Computed values

Crystal  Case  Functional  Result
C6H8N3O2⁻ anion in water  singlet, protonated at ring N; ligand, in any protonation state: L-histidinate  ωB97M-V/SMD//B3LYP-D4 with no outer waters  intrinsic atomic orbital charge on the most negative donor atom -0.76 e; intrinsic atomic orbital charge on the most positive H 0.343 e
C7H5N2⁻ anion in water  singlet; ligand, in any protonation state: benzimidazole  ωB97M-V/SMD//B3LYP-D4 with no outer waters  intrinsic atomic orbital charge on the most negative donor atom -0.59 e
aqueous-phase CH4S  singlet; ligand, in any protonation state: methanethiolate  ωB97M-V/SMD//B3LYP-D4 with no outer waters  intrinsic atomic orbital charge on the most negative donor atom -0.08 e; intrinsic atomic orbital charge on the most positive H 0.098 e
aqueous C7H5O3⁻  singlet, protonated at phenolic O; ligand, in any protonation state: salicylate  ωB97M-V/SMD//B3LYP-D4 with no outer waters  intrinsic atomic orbital charge on the most negative donor atom -0.74 e; intrinsic atomic orbital charge on the most positive H 0.383 e
aqueous F⁻  singlet  ωB97M-V/SMD//B3LYP-D4 with no outer waters  intrinsic atomic orbital charge on the most negative donor atom -1 e
C2H4NO2⁻ anion in water  singlet; ligand, in any protonation state: glycinate  ωB97M-V/SMD//B3LYP-D4 with no outer waters  intrinsic atomic orbital charge on the most negative donor atom -0.80 e; intrinsic atomic orbital charge on the most positive H 0.298 e
aqueous-phase C6H6O7²⁻  singlet, closed by a hydrogen bond from an acidic OH to another of its oxygens, protonated at alcohol O and carboxyl O; ligand, in any protonation state: citrate  ωB97M-V/SMD//B3LYP-D4 with no outer waters  intrinsic atomic orbital charge on the most negative donor atom -0.75 e; intrinsic atomic orbital charge on the most positive H 0.376 e
aqueous-phase H2S2O3  singlet, protonated at S and sulfuryl O; ligand, in any protonation state: thiosulfate  ωB97M-V/SMD//B3LYP-D4 with no outer waters  intrinsic atomic orbital charge on the most negative donor atom -0.96 e; intrinsic atomic orbital charge on the most positive H 0.454 e
aqueous C5H8O2  singlet, protonated at C; ligand, in any protonation state: acetylacetonate  ωB97M-V/SMD//B3LYP-D4 with no outer waters  intrinsic atomic orbital charge on the most negative donor atom -0.54 e
aqueous P2O7⁴⁻  singlet; ligand, in any protonation state: pyrophosphate  ωB97M-V/SMD//B3LYP-D4 with no outer waters  intrinsic atomic orbital charge on the most negative donor atom -1.22 e
C4H6NO4⁻ anion in water  singlet, protonated at amine N; ligand, in any protonation state: iminodiacetate  ωB97M-V/SMD//B3LYP-D4 with no outer waters  intrinsic atomic orbital charge on the most negative donor atom -0.76 e; intrinsic atomic orbital charge on the most positive H 0.370 e
C6H16NO3⁺ in water  singlet, protonated at alcohol O ×3 and amine N; ligand, in any protonation state: triethanolamine  ωB97M-V/SMD//B3LYP-D4 with no outer waters  intrinsic atomic orbital charge on the most negative donor atom -0.65 e; intrinsic atomic orbital charge on the most positive H 0.415 e
aqueous C6H6NO6³⁻  singlet; ligand, in any protonation state: nitrilotriacetate  ωB97M-V/SMD//B3LYP-D4 with no outer waters  intrinsic atomic orbital charge on the most negative donor atom -0.80 e
aqueous C3H2O4²⁻  singlet; ligand, in any protonation state: malonate  ωB97M-V/SMD//B3LYP-D4 with no outer waters  intrinsic atomic orbital charge on the most negative donor atom -0.79 e
C4H4NO2⁻ anion in water  singlet; ligand, in any protonation state: succinimidate  ωB97M-V/SMD//B3LYP-D4 with no outer waters  intrinsic atomic orbital charge on the most negative donor atom -0.70 e